Crystal, System, Theory, Remark, "Ga 1s binding energy shift without final-state effects, relative to the Ga average in the defect-free film [eV]", "Ga 1s binding energy shift in the initial-state approximation, relative to the same atom without the defect [eV]"
"InGaZnO4 (amorphous, quench rate = 3 K/ps)", "Ga atom (bonded to 5 O; 3.26 Å from the defect) at interstitial H (charge -1; as a hydroxyl; nearest metals Zn at 2.4 Å, Ga at 2.5 Å, In at 2.6 Å, In at 2.7 Å and Zn at 3.0 Å)", r²SCAN, "not checked against measurements; a learned potential made the glass; it may ionize in a larger cell; metals trap two of the electrons, and in HSE06 such forms are almost never as stable as charge +1; includes a lasting rearrangement of the glass; without the cell's charged background, about 0.2 eV higher per unit of positive charge; with the core hole its sign may differ", -0.05, 0.34
amorphous Ga2O3, "Ga atom (bonded to 5 O; 3.68 Å from the defect) at an O vacancy (charge 0; the missing O was bonded to 4 Ga; nearest metals Ga at 1.4 Å, Ga at 2.0 Å, Ga at 2.1 Å, Ga at 2.2 Å and Ga at 3.4 Å)", r²SCAN, not checked against measurements; a learned potential made the glass; with the core hole its sign may differ, -0.13, -0.23
a-In–Ga–Zn–O with cation ratio In:Ga:Zn = 1:2:1, "Ga atom (bonded to 5 O; to 4 O without the defect; 2.58 Å from the defect) at interstitial H (charge -1; as a hydroxyl; nearest metals Ga at 2.5 Å, Ga at 2.6 Å, Zn at 2.6 Å, In at 2.8 Å and Ga at 2.8 Å)", r²SCAN, "not checked against measurements; a learned potential made the glass; it may ionize in a larger cell; metals trap two of the electrons, and in HSE06 such forms are almost never as stable as charge +1; without the cell's charged background, about 0.2 eV higher per unit of positive charge; with the core hole its sign may differ", -0.13, 0.05
amorphous InGaO_x (In/Ga = 3/1), "Ga atom (bonded to 4 O; 2.40 Å from the defect) at an O vacancy (charge +2; the missing O was bonded to 2 In and 1 Ga; nearest metals In at 2.1 Å, Ga at 2.4 Å, In at 2.8 Å, In at 3.1 Å and In at 3.5 Å)", r²SCAN, "not checked against measurements; a learned potential made the glass; includes a lasting rearrangement of the glass; without the cell's charged background, about 0.2 eV higher per unit of positive charge; with the core hole its sign may differ", 0.21, -0.06